Simulation summary

crystal  case  theory  remark  result
β-Si3N4  O_i-Al_Si pair, net charge -1 e  r2SCAN  such values missed their lab check  initial-state shift in Si 2p core-electron binding energy (ΔCEBE) from its perfect-crystal value, for a single atom 3.0 Å from the defect center -0.79 eV; ΔEB(Si 2p) relative to the perfect crystal (initial state, mean of 2 atoms 3.1 Å from the defect centre) -0.77 eV; ΔEB(N 1s) relative to the perfect crystal (initial state, mean of 2 atoms 3.4 Å from the defect centre) -0.45 eV; initial-state shift in Si 2p core-electron binding energy (ΔCEBE) from its perfect-crystal value, for a single atom 3.7 Å from the defect center -0.28 eV
amorphous InGaZnO4 surface bearing 6.9 OH groups per nm²  reaction [C4H9S]* + MoO2Cl2 → Cl* + [C4H9S]MoO2Cl at a full inhibitor layer of butanethiol (bound by BuSH + OH* → C4H9S* + H2O; 5.2 per nm²), less one molecule per cell,, 1.16 nm² supercell, gas pressure 10 Pa  transition-state theory on rev-vdW-DF2//r2SCAN+rVV10  not checked against measurements; an unconfirmed saddle; one patch of a glass that a learned potential made; the slab has a lower form; with estimated vibrations  activation energy for reaction out of the adsorbed state from the Arrhenius equation at 400 °C 0.17 eV; common logarithm of the forward reaction rate coefficient (per second, from the adsorbed state) at 400 °C 12.0; log10(k_−1/s⁻¹) for the reverse step at 400 °C 10.7; base-10 logarithm of the reactive sticking coefficient, 400 °C -2.9